DFT results

| crystal | symmetry | system | method | remark | surface energy γ [J/m2] |
|---|---|---|---|---|---|
| Hf2FePtSb2 | I-42d | (110) surface, 8.8 Å film | r2SCAN | - | 1.7 |
| In₄AuNi(101) | P4/mmm | 14.6 Å film | HSE06 | doubtful: it includes the strain energy of another functional's geometry | 0.8 |